Calculated properties

[PBEsol ΔSCF on r²SCAN geometries] monoclinic hafnium(IV) oxide (space group P21/c), pair made of substitutional S on the O site and substitutional Zr on the Hf site, charge +2, on the O site with 3 Hf at 2.04 to 2.14 Å, atom: S with 1 O at 1.71 Å, 1 Zr at 2.50 Å and 4 Hf at 2.51 to 3.34 Å, part of the defect (remark: such values missed their lab check, which had only other elements): S 2p BE shift referenced to the sulfur-on-oxygen defect with charge 0 = 2.96 eV
[r²SCAN ΔSCF] zinc-blende ZnS, pair made of substitutional Cl on the S site and a S vacancy, charge +1, atom: S with 4 Zn at 2.26 to 2.36 Å, 3.8 Å from the defect (remark: such values missed their lab check, which had only other elements): change in sulfur 2p binding energy from its perfect-crystal value = 0.44 eV, initial-state contribution to the S 2p core-level shift relative to the perfect crystal = 0.47 eV, screening contribution to the S 2p binding-energy shift with respect to the pristine crystal = -0.03 eV
[PBEsol ΔSCF on r²SCAN geometries] beta-gallium sesquioxide, pair made of substitutional S on the O site and substitutional Zn on the Ga site, charge -1, on the O site with 3 Ga at 1.84 to 1.94 Å and the Ga site with 4 O at 1.84 to 1.87 Å, atom: S with 1 Zn at 2.21 Å, 2 Ga at 2.25 Å and 4 O at 2.85 to 2.86 Å, part of the defect (remark: such values missed their lab check, which had only other elements): S 2p BE shift referenced to the sulfur-on-oxygen defect with charge 0 = -0.71 eV
[r²SCAN ΔSCF] 4H-carborundum (space group P63mc), pair made of substitutional S on the C site and Si on the C site, 4H polytype, charge +2, on the C site with 4 Si at 1.89 Å, atom: S with 4 Si at 2.16 to 2.21 Å, part of the defect (remark: such values missed their lab check, which had only other elements): S 2p BE shift referenced to the sulfur-on-carbon defect with charge +2 = -0.09 eV, initial-state S 2p binding-energy shift with respect to the S_C defect with charge +2 = -0.04 eV, core-hole screening contribution to the S 2p binding-energy shift with respect to substitutional S_C with charge +2 = -0.05 eV